According to the study of a defect (r2SCAN+rVV10, against HSE06's band edges), interstitial H in TaAg3Po4 [P-43m] has a defect's formation energy in mid-gap, under the growth that favours it of 1.26 eV.
At the the study of a defect (r2SCAN+rVV10, against HSE06's band edges, with one trapped carrier's self-interaction removed) level, Cl substituting for S in trigonal Ag2TiS3 [P31m] shows a defect's formation energy in mid-gap, under the growth that favours it of 0.02 eV.
At the the study of a defect (r2SCAN, against HSE06's band edges, with one trapped carrier's self-interaction removed) level, Na substituting for Sr in cubic SrIrTlH6 [F-43m] shows a defect's formation energy in mid-gap, under the growth that favours it of 0.39 eV.
According to the study of a defect (r2SCAN+rVV10, against HSE06's band edges, with one trapped carrier's self-interaction removed), Li substituting for Zn in orthorhombic ZnI2 [Ibam] has a defect's formation energy in mid-gap, under the growth that favours it of 0.77 eV.
At the the study of a defect (r2SCAN, against HSE06's band edges, with one trapped carrier's self-interaction removed) level, B substituting for Si in monoclinic AgInSi2O6 [C2/c] shows a defect's formation energy in mid-gap, under the growth that favours it of 0.84 eV.
According to the study of a defect (r2SCAN, against HSE06's band edges), interstitial H in In4AsP3 [I-42m] has a defect's formation energy in mid-gap, under the growth that favours it of 1.39 eV.
At the the study of a defect (r2SCAN+rVV10, against HSE06's band edges, with one trapped carrier's self-interaction removed) level, Sn on Bi's site in Bi2MgS4 [C2/m] shows a defect's formation energy in mid-gap, under the growth that favours it of 0.30 eV.
At the the study of a defect (r2SCAN, against HSE06's band edges, with one trapped carrier's self-interaction removed) level, Si substituting for vanadium in tetragonal scheelite BiVO4 shows a defect's formation energy in mid-gap, under the growth that favours it of 0.49 eV.
At the the study of a defect (r2SCAN+rVV10, against HSE06's band edges) level, C on N's site in Ga3AlN4 [Cmc21] shows a defect's formation energy in mid-gap, under the growth that favours it of 1.92 eV.
According to the study of a defect (r2SCAN, against HSE06's band edges), interstitial H in Ag2CdSiSeS3 [Cm] has a defect's formation energy in mid-gap, under the growth that favours it of 1.43 eV.
At the the study of a defect (r2SCAN, against HSE06's band edges) level, interstitial H in Ag2BeSiTe4 [I-4] shows a defect's formation energy in mid-gap, under the growth that favours it of 1.64 eV.
According to the study of a defect (r2SCAN, against HSE06's band edges), Mg substituting for Al in wurtzite AlP has a defect's formation energy in mid-gap, under the growth that favours it of 0.48 eV.